Compound	System	Theory	Remark	¹⁷O quadrupole coupling constant (C_Q) [MHz]	Asymmetry ηQ of the quadrupole coupling tensor
amorphous InGaZnO4 of low density (5.24 g/cm³)	O atom (of a hydroxyl; neighbours Zn at 2.03 Å (which has 5 O), In at 2.14 Å (3 O); H at 0.977 Å; 0.98 Å from the defect) at interstitial H (charge -1; as a hydroxyl; nearest metals Zn at 2.5 Å, Ga at 2.5 Å, In at 2.6 Å, In at 2.7 Å and Zn at 3.0 Å)	r2SCAN	such values missed their lab check; a learned potential made the glass; metals trap two of the electrons, and in HSE06 such forms are almost never as stable as charge +1; includes a lasting rearrangement of the glass	-6.08	0.26